First-principles data

compound & symmetry & theory & mass per unit volume [g cm⁻³] & energy relative to competing phases [meV per atom] & cohesive energy Ec [eV per atom] & DOS(EF) [per eV per atom] \\
\hline
rhombohedral Hg₂In₄Bi₃ & R3̄m & DFT (r2SCAN) & 9.64 & 88 & 1.90 & 0.37 \\